Computed values

Task: estimate the r2SCAN result for Ga3Rh5O12 (C2/c, no. 15).
Answer: ρ 6.92 g cm⁻³, energy above the convex hull of competing phases 103 meV atom⁻¹ and atomization energy per atom 4.74 eV/atom

Task: estimate the HSE06 result for Cd3N2 (Ia-3) (no spin).
Answer: ρ 7.61 g cm⁻³
Experiment gives Cd3N2 (Ia-3) a density of 7.67 g/cm³.

Task: estimate the r2SCAN result for anti-K2NiF4-type Ca4Bi2O.
Answer: ρ 5.34 g cm⁻³, energy above the convex hull of competing phases -59 meV atom⁻¹ and atomization energy per atom 3.98 eV/atom

Task: estimate the r2SCAN result for Li4B3C5 (P-6m2, no. 187).
Answer: ρ 2.26 g cm⁻³, energy above the convex hull of competing phases 23 meV atom⁻¹, atomization energy per atom 5.57 eV/atom and density of states at the Fermi energy 0.05 per eV per atom

Q: What does r2SCAN give for MoRe4N3 (P-6m2, no. 187)?
A: The ρ is 16.54 g cm⁻³, the energy above the convex hull of competing phases is 94 meV atom⁻¹, the atomization energy per atom is 6.41 eV/atom and the density of states at the Fermi energy is 0.51 per eV per atom.

Q: What does PBEsol give for Sc6SiN4 (I4/mmm, no. 139)?
A: The ρ is 4.04 g cm⁻³, the energy above the convex hull of competing phases is 86 meV atom⁻¹ and the density of states at the Fermi energy is 0.47 per eV per atom.

Task: estimate the r2SCAN result for Al6SiTe3O20 (Cmmm, no. 65).
Answer: ρ 5.24 g cm⁻³, energy above the convex hull of competing phases 42 meV atom⁻¹ and atomization energy per atom 5.40 eV/atom

Task: estimate the r2SCAN+U result for Li2CoFeO4 (P2/m).
Answer: ρ 4.67 g cm⁻³ and energy above the convex hull of competing phases 37 meV atom⁻¹

Task: estimate the r2SCAN result for GaN (P42/mnm, no. 136).
Answer: ρ 5.84 g cm⁻³, energy above the convex hull of competing phases 56 meV atom⁻¹ and atomization energy per atom 4.41 eV/atom
Experimentally, GaN (P63mc) has a density of 6.095 g/cm³ and a cohesive energy of 4.44 eV per atom.

Q: What does r2SCAN+rVV10 give for NaNbO2 (P63/mmc)?
A: The ρ is 5.69 g cm⁻³, the energy above the convex hull of competing phases is -101 meV atom⁻¹ and the atomization energy per atom is 5.92 eV/atom.

Task: estimate the r2SCAN+U result for Lu4HfTi3O14 (Cc, no. 9).
Answer: ρ 7.92 g cm⁻³

Task: estimate the r2SCAN result for ScZrTc3Ru (P63mc, no. 186).
Answer: ρ 8.81 g cm⁻³, energy above the convex hull of competing phases 32 meV atom⁻¹, atomization energy per atom 6.20 eV/atom and density of states at the Fermi energy 0.69 per eV per atom